Simulation summary

With PET-MAD-S 1.6 (machine-learned potential), we obtain for TlNbGe₂ (P6₃mc) (remark: doubtful: it relaxed to a cell whose proportions differ from the given one's by over 8%) an energy of formation of 0.4 eV/atom. With PW91, we obtain for LaBi₂ (Cmce) (remark: doubtful: it includes the strain energy of another functional's geometry) an energy of formation of -0.7 eV/atom. Calculations on SrScGaO₄ (I4mm) with PBE yield an energy of formation of -2.5 eV/atom. Calculations on Ag₂CuSn (Fm3̄m) with PBEsol yield an energy of formation of 0.1 eV/atom.